DFT results

We ran PBEsol on substitutional P on the Se site (3-fold site) in Se$_3$V$_2$ (P2$_1$/m) (1 in 18) and found that its energy of substitution is 0.79 eV. We ran PBEsol+SOC on PuSb2 (Cmce) and found that its near-Fermi-level density of states (DOS, window half-width ≈ 0.4 eV) is 1.774 states/eV per atom, its maximum site-projected spin moment is 4.582 Bohr magnetons and its largest magnitude of the atomic orbital moment μ$_L$ is 2.464 Bohr magnetons. We ran PBEsol on the (11-20) CrKO$_2$ surface (P6$_3$/mmc) (6.1 Å film) (remark: not the ground state) and found that its ionization potential is 1.58 eV. We ran HISS on a freestanding sheet of Bi$_2$S$_3$Sb$_2$Se$_3$ (Pmc2$_1$) (1 layer) and found that its calculated lowest direct band-gap energy E$_{dir}$ is 1.804 eV and its hole effective mass m$_h$* harmonically averaged over directions is 0.984 m₀. We ran r²SCAN on Sn substituting for Al in CoAgAl2 (P-3m1) (1 in 18) (remark: doubtful) and found that its energy of substitution is 1.15 eV. When Mg$_2$MnSe$_3$ (Imm2) is calculated with r²SCAN (remark: not the ground state), the net spin moment is 0.83 μ_B/atom. When a freestanding sheet of PbSSeSn (Pm) (2 layers) is calculated with r²SCAN (remark: doubtful), the electron affinity is 5.03 eV. When Bi$_3$SSc$_6$Te$_2$ (C2/m) is calculated with PBEsol, the bulk elastic modulus is 71 GPa. We ran PBEsol on the (1 0 0) Co$_8$Fe surface (I4/mmm) (14.8 Å film) and found that its net spin moment is 1.74 μ_B/atom. When Cu$_2$MgZn$_{10}$ (P-1) is calculated with LDA, the near-Fermi-level density of states (DOS, window half-width ≈ 0.4 eV) is 0.306 states/eV per atom. We ran r²SCAN on AlC$_3$Hf$_4$ (P6$_3$/mmc) and found that its a is 3.287 Å and its lattice parameter c is 24.92 Å. We ran PBEsol on Se substituting for Ta in 1T-TaS2 (P-3m1) (1 in 9) and found that its near-Fermi-level density of states (DOS, window half-width ≈ 0.4 eV) is 0.394 states/eV per atom. We ran DD-r2SCANH on O$_7$Sn$_2$Sr$_3$ (Cmcm) and found that its calculated maximum gap around the Fermi energy is 5.482 eV and its calculated energy gap between occupied and unoccupied states is 5.482 eV. We ran r²SCAN on a neutral Pt vacancy in Fr$_5$O$_2$PoPt (P4/mmm) (36-atom cell, from the pure elements) and found that its E$_{form}$ is 1.57 eV. We ran r²SCAN on the (0 0 1) FeMn$_2$ surface (C2/c) (9.8 Å film) and found that its work function is 5.00 eV. When a freestanding sheet of S$_3$Se$_3$TiZr$_2$ (Cm) (1 layer) is calculated with HSE06+D3, the calculated lowest direct band-gap energy E$_{dir}$ is 1.079 eV. When AlIrLa (P-62m) is calculated with PBEsol, the V/N is 20.3 A^3/atom. When the (1 0 0) MgO$_6$Zn$_5$ surface (C2/m) (19.1 Å film) is calculated with HSE06, the electron affinity is 3.13 eV. When the point defect Li_Na (11-fold site) in Na3CoO2 (P42/mnm, tetragonal) (1/24 substitution) is calculated with r2SCAN+rVV10, the total spin moment m$_s$ of the cell is 16 Bohr magnetons and the maximum site-projected spin moment is 1.766 Bohr magnetons. We ran PBEsol on Ca$_3$CuPd (P2$_1$/m) and found that its V/N is 25.0 A^3/atom. We ran r2SCAN+SOC on the (100) surface of La4GaSb (C2/c) (12.3 Å film) and found that its calculated E$_{gap}$ is 0.00 eV. We ran r²SCAN on O substituting for N (site 3 of 4) in Hf3Ti5N8 (R-3m) (12.5% O) and found that its a is 3.074 Å, its lattice parameter c is 60.60 Å, its average nearest-neighbor distance at the 6-coordinate dopant site is 2.268 Å and its per-atom volume change ΔV/V$_0$ is 0.298 %. When Nb3TeI7 (P3m1) is calculated with PET-OMat-S+D3(BJ) (machine-learned potential), the V/N is 31.5 A^3/atom. When a neutral Pt-on-Ru antisite in RuRh2Pt (I-4m2) (32-atom cell) is calculated with HSE06, the near-Fermi-level density of states (DOS, window half-width ≈ 0.4 eV) is 0.907 states/eV per atom. When the (1 0 1) In$_5$SrY$_4$ surface (P4/mmm) (11.1 Å film) is calculated with rev-vdW-DF2 (remark: doubtful: it includes the strain energy of another functional's geometry), the surface energy σ is 1.16 J m⁻². We ran HSE06 on a neutral H interstitial in La4Ge3 (I-43d) (28-atom cell, La-rich) (remark: doubtful: it includes the strain energy of another functional's geometry) and found that its E$_{form}$ is -0.11 eV. When the (110) surface of CaIn2SnBi2 (Pmc21) (4.2 Å film) is calculated with r²SCAN, the ionization potential is 4.06 eV. We ran r2SCAN+D3(BJ) on P substituting for S (site 2 of 5) in Sn3Ge2S5Se5 (P1) (1 in 10) and found that its total spin moment m$_s$ of the cell is 0.935 Bohr magnetons and its maximum site-projected spin moment is 0.278 Bohr magnetons. When the (1 0 0) AuCo$_2$Zr$_2$ surface (P4/mbm) (3.4 Å film) is calculated with HSE06, the work function is 3.93 eV. When LaPt2Ga (P63/mmc) is calculated with PBEsol (remark: without LO-TO splitting), the highest optical phonon frequency at Γ is 194 1/cm. When a neutral C interstitial in O$_3$RuTi (R-3) (40-atom cell, from the pure elements) is calculated with rev-vdW-DF2 (remark: doubtful: it includes the strain energy of another functional's geometry), the E$_{form}$ is 3.98 eV. When O substituting for N (next to 6 Hf) in Hf3ZrN2 (P-3m1) (1 in 12) is calculated with HSE06, the near-Fermi-level density of states (DOS, window half-width ≈ 0.4 eV) is 0.463 states/eV per atom.